alpha-quartz silicon(IV) oxide, pair made of P at the Si position and a H interstitial, charge -1, spin 1/2, about C1 symmetry, nucleus: Si with 4 O at 1.59 to 1.63 Å, 2.96 Å from the atom with the most spin
functional: DD-PBE0 on HSE06 geometries
remark: this charge is never the stable one; the isotropic part lacks core polarization
isotropic ²⁹Si hyperfine coupling a: 6.66 MHz
axial ²⁹Si hyperfine coupling b (A∥ = a + 2b): -0.47 MHz

diamond cubic elemental silicon, substitutional Pt, charge -1, spin 1/2, about C1 symmetry, nucleus: Si with 4 Si at 2.35 to 2.38 Å, 3.76 Å from the atom with the most spin
functional: r2SCAN on HSE06 geometries
remark: not the lowest state that a search found; the ground state is unsure; rough, as it's sensitive to the k-mesh; the isotropic part lacks core polarization
isotropic ²⁹Si hyperfine coupling a: -29.1 MHz
axial ²⁹Si hyperfine coupling b (A∥ = a + 2b): -3.24 MHz

beta-trisilicon tetranitride, pair made of a N vacancy and a H interstitial, charge -3, spin 1/2, on the N site with 3 Si at a mean 1.74 Å, about Cs symmetry, nucleus: Si with 1 H at 1.57 Å, 3 N at 1.96 to 2.06 Å and 2 Si at 2.38 Å, with the most spin
functional: HSE06
remark: the isotropic part lacks core polarization
isotropic ²⁹Si hyperfine coupling a: -813 MHz
axial ²⁹Si hyperfine coupling b (A∥ = a + 2b): -8.28 MHz

4H-SiC (P63mc), vacancy of C next to interstitial H, 4H polytype, charge 0, spin 1/2, on the quasi-cubic site of C, about Cs symmetry, nucleus: Si with 1 H at 1.75 Å and 3 C at 1.87 to 1.90 Å, with the most spin
functional: HSE06
remark: the isotropic part lacks core polarization
isotropic ²⁹Si hyperfine coupling a: -368 MHz
axial ²⁹Si hyperfine coupling b (A∥ = a + 2b): -45.1 MHz